DFT results

According to r²SCAN, Pb substituting for Al (site 1 of 3) in Ga3Al3As5Sb (Pm) (1 in 12) has a lattice constant a of 7.107 Å, a length of lattice vector b of 4.102 Å, a lattice constant c of 9.999 Å, an average distance from the dopant site to its 4 nearest neighbors of 2.755 Å and a change in cell volume per atom of 2.009 %.
At the GGA-PBEsol level, the (1 0 0) surface of monoclinic Pt₂GeSi₂ (P2₁/m) (11.9 Å film) shows a density of states within about 0.2 eV of the Fermi energy of 0.428 states/eV per atom.
According to GGA-PBEsol, a neutral zinc vacancy defect (v_Zn) in hexagonal Ba₄Rh₂AuZn (P6̄m2) (32-atom cell, from the pure elements) has a ΔEf of 0.99 eV.
At the HSE level, the (1 1 0) surface of tetragonal RuPt₂Ni₂Al₅ (P4mm) (8.5 Å film) shows a WF of 4.87 eV.
According to r2SCAN+rVV10, a neutral tellurium antisite on the tantalum site (Te_Ta) (next to 6 Se) in monoclinic Ta₂W₂Se₇Te (Pm) (24-atom cell) has an average outward displacement of the defect's nearest neighbors of 0.145 Å and a maximum change in position of a host atom of 0.229 Å.
At the r²SCAN level, the (0 0 1) surface of tetragonal YRe₄Si₂ (P4₂/mnm) (4.1 Å film) shows a WF of 4.38 eV.
According to DFT-LDA, a neutral native molybdenum interstitial (Moᵢ) in rhombohedral VMo₂CrO₆ (R3) (40-atom cell) (remark: doubtful) has a total magnetization of the cell of 0.174 μ_B and a largest single-site spin moment (m_max) of 0.116 μ_B.
At the r2SCAN+rVV10 level, Mn substituting for Ti in Ti2Mo3Si3 (C2/c) (1 in 8) shows a density of states within about 0.4 eV of the Fermi energy of 0.580 states/eV per atom, a spin polarisation of the electronic states near the Fermi level of 1.08 %, a total magnetization of the cell of 2.468 μ_B and a largest single-site spin moment (m_max) of 3.281 μ_B.
According to r²SCAN, a neutral native tellurium interstitial (Teᵢ) in hexagonal HfTe (P6̄m2) (36-atom cell) has a maximum change in position of a host atom of 0.451 Å.
According to HSE, an atomically thin sheet of rhombohedral SnInSbTe₄ (R3m) (1 layer) (remark: doubtful) has a CBM depth below vacuum of 4.83 eV.
At the PET-OMat-S (machine-learned potential) level, a boron dopant on a phosphorus site (B_P) (site 1 of 2) in monoclinic La₅P₄S (C2/m) (1 in 12) shows a substitution energy E_sub of 4.30 eV.
According to N12, LaMn2SiN (Cmcm) (remark: not the ground state; doubtful: it includes the strain energy of another functional's geometry) has an enthalpy of formation of -0.81 eV/atom.
At the GGA-PBEsol level, As substituting for Te (next to 2 Cd and 2 Zn) in Cd3ZnS2Te2 (Pmm2) (1 in 8) shows a substitution energy E_sub of 1.17 eV.
According to r²SCAN, rhombohedral SrMg₂Ag₉ (R3̄m) has a lattice constant a of 5.602 Å and a lattice constant c of 27.01 Å.
According to PET-OMat-S (machine-learned potential), neutral interstitial krypton (Krᵢ) in tetragonal Ba₃Ga₂ (P4/mbm) (30-atom cell, Ba-rich) has a ΔEf of 0.08 eV.
At the HSE12s level, monoclinic Hf₂VS₃Se₃ (Cm) shows a net magnetization of 0.19 μB/atom.
According to HSE, a neutral iron antisite on the phosphorus site (Fe_P) in orthorhombic ScFe₂CP (Cmcm) (30-atom cell) has a density of states within about 0.4 eV of the Fermi energy of 0.328 states/eV per atom.
According to r²SCAN, Ga substituting for Al (site 1 of 6) in RhCu3Al6 (P3m1) (1 in 18) has a lattice constant a of 4.138 Å, a lattice constant c of 9.976 Å, an average distance from the dopant site to its 11 nearest neighbors of 2.769 Å and a change in cell volume per atom of 0.009 %.
According to r2SCAN+D3(BJ), SnWMoSe3S3 (Cm) has a ΔH_mix relative to SnWMoS₆ (Cm) and SnWMoSe₆ (Cm) of 5.571 meV per atom.
At the r²SCAN level, a neutral Pd-on-Bi antisite in Pd5Ag2Bi (C2/m) (32-atom cell) shows an average outward displacement of the defect's nearest neighbors of -0.050 Å and a maximum change in position of a host atom of 0.085 Å.
According to r²SCAN, orthorhombic Cu₅Sn (Cmmm) has a mean atomic volume of 13.1 Å³ per atom.
At the r²SCAN level, the (1 0 0) surface of orthorhombic CaTiN₂ (Pmmn) (9.0 Å film) shows an ionization energy of 3.81 eV.
At the PET-OMat-S (machine-learned potential) level, the (112̄0) surface of trigonal Ta₂NbWC₂ (P3m1) (4.6 Å film) shows a surface energy σ of 3.16 J/m2.
According to HSE, a hafnium dopant on a niobium site (Hf_Nb) in tetragonal NbCrN (P4/nmm) (1 in 8) has a substitution energy E_sub of -0.94 eV.